DFT results

CaNi2O4 (space group I41/a)
functional: mBJ
total magnetic moment per atom: 0.29 μ_B/atom

cobalt trifluoride (10-10) (space group R-3c), 4.4 Å film
functional: PBE+U
remark: not the ground state
total magnetic moment per atom: 1.00 μ_B/atom

Fe2PtNi9 (space group P-3m1), (0001) surface, 18.6 Å film
functional: PBE
total magnetic moment per atom: 1.00 μ_B/atom

Fe2Ni3 (001) (space group Immm), 12.6 Å film
functional: LDA
total magnetic moment per atom: 1.47 μ_B/atom

KCuBi2O6 (space group R32)
functional: r2SCAN
total magnetic moment per atom: 0.03 μ_B/atom

K2NiF4-type Sr2CrO4 (001), 12.7 Å film
functional: PBE
total magnetic moment per atom: 0.29 μ_B/atom

MnCoPdNi (space group Pmm2), (110) surface, 4.2 Å film
functional: revPBE
total magnetic moment per atom: 1.69 μ_B/atom

NaTmO2 (001) (space group I41/amd), 5.1 Å film
functional: PBE
total magnetic moment per atom: 0.50 μ_B/atom

tricobalt boride (space group Pnma)
functional: optB86b-vdW
total magnetic moment per atom: 0.82 μ_B/atom
lab value: saturation moment per atom 0.84 μB (printed per 3d atom)

manganese iodide (space group P-3m1), 2D sheet, 2 layers
functional: HSEsol
remark: not the ground state
total magnetic moment per atom: 1.67 μ_B/atom

Heusler Ni2MnSn (110) (space group Fm-3m), 6.3 Å film
functional: PBE
total magnetic moment per atom: 1.11 μ_B/atom

NiFe (space group R-3m), (11-20) surface, 7.4 Å film
functional: PBE
total magnetic moment per atom: 1.69 μ_B/atom

FeIn2O4 (space group Fd-3m)
functional: PBEsol
total magnetic moment per atom: 0.59 μ_B/atom

MnCoF4, (100) thin film, about 10 Å thick ({110} on the underlying tetragonal axes)
functional: PBE+U
remark: not the ground state
total magnetic moment per atom: 1.33 μ_B/atom

Co2Ni3 (001) (space group Immm), 6.1 Å film
functional: LDA
total magnetic moment per atom: 1.12 μ_B/atom

Nb5CrGa2 (space group P-4m2)
functional: PBEsol
total magnetic moment per atom: 0.20 μ_B/atom

LiCoPO4 (space group I-4), (100) surface, 9.5 Å film
functional: PBEsol
total magnetic moment per atom: 0.43 μ_B/atom

K2NaCoF6 (space group F-43m)
functional: PBEsol
total magnetic moment per atom: 0.40 μ_B/atom

MnFe2 (001) (space group Fmmm), 11.9 Å film
functional: PBE
total magnetic moment per atom: 1.77 μ_B/atom

gadolinium aluminate (space group R-3c)
functional: PBE
total magnetic moment per atom: 1.40 μ_B/atom

Rb2NaCoF6 (110) (space group Fm-3m), 6.1 Å film
functional: rSCAN
total magnetic moment per atom: 0.40 μ_B/atom

chromium(II) selenide (11-20) (space group P63/mmc), 3.7 Å film
functional: PBEsol
remark: not the ground state
total magnetic moment per atom: 1.40 μ_B/atom

praseodymium(III) oxide (0001) (space group P-3m1), 5.9 Å film
functional: HSE06
total magnetic moment per atom: 0.80 μ_B/atom

Mo2Fe, (001) thin film, about 13 Å thick ({110} on the underlying cubic axes), with Re for the outermost Mo
functional: optB86b-vdW
total magnetic moment per atom: 0.75 μ_B/atom

FeAlF5 (100) (space group Immm), 3.6 Å film
functional: vdW-DF-C09
total magnetic moment per atom: 0.57 μ_B/atom

RhCo2 (001) (space group Immm), 15.4 Å film
functional: PBEsol
total magnetic moment per atom: 1.42 μ_B/atom

Zr4MnAl7 (space group Amm2)
functional: r2SCAN
total magnetic moment per atom: 0.23 μ_B/atom

Fe2InSb (100) (space group P21), 10.0 Å film
functional: PBE
total magnetic moment per atom: 1.08 μ_B/atom

FeCo2Ni (space group P4/mmm)
functional: PBEsol
total magnetic moment per atom: 1.60 μ_B/atom

CoNiAl (11-20) (space group P3m1), 3.9 Å film
functional: PBE
total magnetic moment per atom: 0.55 μ_B/atom

B20 manganese monosilicide (001), 6.7 Å film
functional: PBE
total magnetic moment per atom: 0.85 μ_B/atom

TiVTe4 (space group P2/m), 2D sheet, 2 layers
functional: HSE06
total magnetic moment per atom: 0.28 μ_B/atom